Computed values

We ran DFT (r2SCAN) on Ru2 Si2 Y1 in I4/mmm, #139 and found that its density is 6.97 g/cm^3, its formation energy with respect to competing phases is -171 meV/atom, its E_coh is 6.18 eV atom⁻¹ and its Fermi-level density of states is 0.42 per eV per atom. When Fe2Co3B2 in I41/amd is calculated with DFT (r2SCAN), the density is 7.68 g/cm^3, the formation energy with respect to competing phases is 152 meV/atom, the E_coh is 5.23 eV atom⁻¹ and the Fermi-level density of states is 0.64 per eV per atom.